Computed values

formula; space group; system; method; remark; result; lab value
Hf2V3Cu; #166; -; MACE-MPA-0 (machine-learned potential); -; "arithmetic mean of the Voigt and Reuss shear moduli 37.74 GPa; Young's modulus (Voigt–Reuss–Hill average) 102.7 GPa; C11 166.2 GPa; C12 113.8 GPa; C13 83.91 GPa; C33 206.9 GPa"; -
Mg2GeSiO6; Cc; -; rigid-ion Morse (force field); -; "arithmetic mean of the Voigt and Reuss shear moduli 45.36 GPa; Young's modulus (Voigt–Reuss–Hill average) 113.8 GPa; Poisson's ratio (Hill) 0.254; polycrystalline longitudinal sound velocity 6.270 km/s; polycrystalline transverse sound velocity 3.600 km/s; θ_D^el 525.3 K"; -
Fe3Al4; #12; -; PET-OMat-S (machine-learned potential); doubtful: it relaxed to a cell whose proportions differ from the given one's by over 8%; "arithmetic mean of the Voigt and Reuss shear moduli 56.49 GPa; Young's modulus (Voigt–Reuss–Hill average) 147.1 GPa; highest Γ-point phonon frequency of the simulation cell 395.5 1/cm; Poisson's ratio (Hill) 0.302; polycrystalline longitudinal sound velocity 6.394 km/s; polycrystalline transverse sound velocity 3.404 km/s"; -
Pb3STe2; #164; -; PBEsol; -; "arithmetic mean of the Voigt and Reuss shear moduli 28.05 GPa; Young's modulus (Voigt–Reuss–Hill average) 70.64 GPa; Poisson's ratio (Hill) 0.259; polycrystalline longitudinal sound velocity 3.243 km/s; polycrystalline transverse sound velocity 1.849 km/s"; -
CrRu6Sn; P4/mmm; -; PET-OMat-S (machine-learned potential); -; "arithmetic mean of the Voigt and Reuss shear moduli 91.68 GPa; Young's modulus (Voigt–Reuss–Hill average) 243.3 GPa; C11 328.4 GPa; C12 189.9 GPa; C13 193.0 GPa; C33 301.3 GPa"; -
Co2AuCuSn4; #164; -; PET-OMat-S (machine-learned potential); -; "arithmetic mean of the Voigt and Reuss shear moduli 36.85 GPa; Young's modulus (Voigt–Reuss–Hill average) 98.02 GPa; C11 135.2 GPa; C12 83.80 GPa; C13 64.63 GPa; C33 168.2 GPa"; -
AuAgGe4P4; #13; -; PET-OMat-S (machine-learned potential); -; "arithmetic mean of the Voigt and Reuss shear moduli 16.04 GPa; Young's modulus (Voigt–Reuss–Hill average) 44.07 GPa; Poisson's ratio (Hill) 0.374; polycrystalline longitudinal sound velocity 3.678 km/s; polycrystalline transverse sound velocity 1.651 km/s; θ_D^el 203.2 K"; -
MnNi6Zn; #187; -; MACE-MPA-0 (machine-learned potential); -; "arithmetic mean of the Voigt and Reuss shear moduli 65.21 GPa; Young's modulus (Voigt–Reuss–Hill average) 173.0 GPa; C11 264.1 GPa; C12 139.7 GPa; C13 95.58 GPa; C33 309.0 GPa"; -
NaZnF3; #161; -; LDA; -; "arithmetic mean of the Voigt and Reuss shear moduli 30.69 GPa; Young's modulus (Voigt–Reuss–Hill average) 83.22 GPa; C11 151.0 GPa; C12 88.62 GPa; C13 75.15 GPa"; -
CaSrPBr; #160; -; PBEsol; -; "arithmetic mean of the Voigt and Reuss shear moduli 21.08 GPa; Young's modulus (Voigt–Reuss–Hill average) 52.71 GPa; C11 71.40 GPa; C12 21.98 GPa; C13 20.56 GPa"; -
ordered AgZnAl0.5Ga0.5Se3; #1; -; PBEsol; -; "arithmetic mean of the Voigt and Reuss shear moduli 21.56 GPa; Young's modulus (Voigt–Reuss–Hill average) 57.94 GPa; Poisson's ratio (Hill) 0.344; polycrystalline longitudinal sound velocity 4.100 km/s; polycrystalline transverse sound velocity 2.002 km/s"; -
CrPt9Cu2; P4/mmm; -; r²SCAN; doubtful; "arithmetic mean of the Voigt and Reuss shear moduli 83.00 GPa; Young's modulus (Voigt–Reuss–Hill average) 223.4 GPa; C11 320.7 GPa; C12 205.8 GPa; C13 199.9 GPa; C33 320.1 GPa"; -
TiO2; P42/mnm; on the lattice of SnO2; r²SCAN; -; "arithmetic mean of the Voigt and Reuss shear moduli 84.72 GPa; Young's modulus (Voigt–Reuss–Hill average) 200.2 GPa; C11 158.0 GPa; C12 38.19 GPa; C13 87.67 GPa"; unstrained TiO2 (rutile, P42/mnm): shear modulus = 113.1 GPa, Young's modulus = 290 GPa, C11 = 267.4 GPa (single crystal), C12 = 176 GPa (single crystal, 293 K), C13 = 149 GPa (single crystal, 293 K)
ScSiO; R-3m; -; PBEsol; -; "arithmetic mean of the Voigt and Reuss shear moduli 71.76 GPa; Young's modulus (Voigt–Reuss–Hill average) 180.3 GPa; C11 221.8 GPa; C12 90.48 GPa; C13 74.22 GPa; C33 193.7 GPa"; -
Lu6As2Sb3Bi; C2/m; -; MACE-MPA-0 (machine-learned potential); -; "arithmetic mean of the Voigt and Reuss shear moduli 39.81 GPa; Young's modulus (Voigt–Reuss–Hill average) 99.58 GPa; Poisson's ratio (Hill) 0.251; polycrystalline longitudinal sound velocity 3.605 km/s; polycrystalline transverse sound velocity 2.080 km/s; θ_D^el 230.1 K"; -
FePdPt2Ni4; #115; -; PET-OMat-S (machine-learned potential); -; "arithmetic mean of the Voigt and Reuss shear moduli 78.53 GPa; Young's modulus (Voigt–Reuss–Hill average) 205.0 GPa; C11 234.1 GPa; C12 146.3 GPa; C13 139.4 GPa; C33 260.1 GPa"; -
Rb2ScSbS4; P2/m; -; SevenNet-0 (machine-learned potential); -; "arithmetic mean of the Voigt and Reuss shear moduli 19.58 GPa; Young's modulus (Voigt–Reuss–Hill average) 50.53 GPa; Poisson's ratio (Hill) 0.291; polycrystalline longitudinal sound velocity 4.270 km/s; polycrystalline transverse sound velocity 2.320 km/s; θ_D^el 258.2 K"; -
CsPdO6I; #149; -; r²SCAN; -; "arithmetic mean of the Voigt and Reuss shear moduli 24.48 GPa; Young's modulus (Voigt–Reuss–Hill average) 64.09 GPa; C11 145.2 GPa; C12 69.19 GPa; C13 20.34 GPa"; -
Ti6CO2; P-31m; -; PET-MAD-S 1.6 (machine-learned potential); -; "arithmetic mean of the Voigt and Reuss shear moduli 85.76 GPa; Young's modulus (Voigt–Reuss–Hill average) 221.8 GPa; C11 294.6 GPa; C12 126.7 GPa; C13 115.8 GPa; C33 303.3 GPa"; -
Ta2Ir5RuGe4; I4/mmm; -; MACE-MPA-0 (machine-learned potential); -; "arithmetic mean of the Voigt and Reuss shear moduli 70.75 GPa; Young's modulus (Voigt–Reuss–Hill average) 195.3 GPa; C11 343.7 GPa; C12 214.3 GPa; C13 228.7 GPa; C33 437.6 GPa"; -
Mg2In2O5; P63/mmc; -; r²SCAN; -; "arithmetic mean of the Voigt and Reuss shear moduli 48.87 GPa; Young's modulus (Voigt–Reuss–Hill average) 131.7 GPa; C11 226.7 GPa; C12 152.6 GPa; C13 83.75 GPa"; -
MgNi2O3; C2/c; -; rigid-ion Morse (force field); not the ground state; "arithmetic mean of the Voigt and Reuss shear moduli 110.7 GPa; Young's modulus (Voigt–Reuss–Hill average) 276.7 GPa; highest Γ-point phonon frequency of the simulation cell 711.4 1/cm; ΔE vs. Immm order -0.064 meV per atom; Poisson's ratio (Hill) 0.250; polycrystalline longitudinal sound velocity 7.674 km/s"; -
MnAg8Cu2; C2/m; -; PET-OMat-S (machine-learned potential); -; "arithmetic mean of the Voigt and Reuss shear moduli 27.02 GPa; Young's modulus (Voigt–Reuss–Hill average) 73.93 GPa; Poisson's ratio (Hill) 0.368; polycrystalline longitudinal sound velocity 3.681 km/s; polycrystalline transverse sound velocity 1.681 km/s; θ_D^el 221.6 K"; -
MgHgPb2P4; I-4; -; PBEsol; -; "arithmetic mean of the Voigt and Reuss shear moduli 23.14 GPa; Young's modulus (Voigt–Reuss–Hill average) 60.95 GPa; C11 73.94 GPa; C12 47.13 GPa; C13 45.56 GPa; C33 75.62 GPa"; -
La4Ga2O; #139; -; MACE-MPA-0 (machine-learned potential); -; "arithmetic mean of the Voigt and Reuss shear moduli 26.12 GPa; Young's modulus (Voigt–Reuss–Hill average) 68.87 GPa; C11 109.2 GPa; C12 39.59 GPa; C13 42.96 GPa; C33 98.73 GPa"; -
BaCu2GeS4; #23; -; r²SCAN; -; "arithmetic mean of the Voigt and Reuss shear moduli 11.30 GPa; Young's modulus (Voigt–Reuss–Hill average) 30.77 GPa; Poisson's ratio (Hill) 0.361; polycrystalline longitudinal sound velocity 3.517 km/s; polycrystalline transverse sound velocity 1.639 km/s"; -
NiZn2Al; #194; -; PET-OMat-S (machine-learned potential); -; "arithmetic mean of the Voigt and Reuss shear moduli 56.60 GPa; Young's modulus (Voigt–Reuss–Hill average) 144.4 GPa; C11 204.7 GPa; C12 84.27 GPa; C13 50.17 GPa; C33 192.5 GPa"; -
KGdSeS; #10; -; SevenNet-l3i5+D3(BJ) (machine-learned potential); -; "arithmetic mean of the Voigt and Reuss shear moduli 23.93 GPa; Young's modulus (Voigt–Reuss–Hill average) 60.43 GPa; Poisson's ratio (Hill) 0.263; polycrystalline longitudinal sound velocity 3.993 km/s; polycrystalline transverse sound velocity 2.266 km/s; θ_D^el 248.8 K"; -
LiHf2N3; #164; -; PET-OMAD-S+D3(BJ) (machine-learned potential); -; "arithmetic mean of the Voigt and Reuss shear moduli 105.5 GPa; Young's modulus (Voigt–Reuss–Hill average) 259.4 GPa; C11 448.6 GPa; C12 120.2 GPa; C13 45.58 GPa; C33 225.8 GPa"; -
Ti4Pt5Pd; P4/mmm; -; PET-MAD-S 1.6 (machine-learned potential); -; "arithmetic mean of the Voigt and Reuss shear moduli 62.86 GPa; Young's modulus (Voigt–Reuss–Hill average) 168.7 GPa; C11 223.7 GPa; C12 137.3 GPa; C13 152.8 GPa; C33 291.4 GPa"; -
Pt3AgRh4; P2/m; -; PET-OMat-S (machine-learned potential); -; "arithmetic mean of the Voigt and Reuss shear moduli 86.85 GPa; Young's modulus (Voigt–Reuss–Hill average) 229.5 GPa; Poisson's ratio (Hill) 0.321; polycrystalline longitudinal sound velocity 4.649 km/s; polycrystalline transverse sound velocity 2.387 km/s; θ_D^el 322.4 K"; -
Cs2YInI6; #123; -; MACE-MPA-0 (machine-learned potential); -; "arithmetic mean of the Voigt and Reuss shear moduli 5.43 GPa; Young's modulus (Voigt–Reuss–Hill average) 13.71 GPa; C11 28.38 GPa; C12 -0.24 GPa; C13 1.61 GPa; C33 23.54 GPa"; -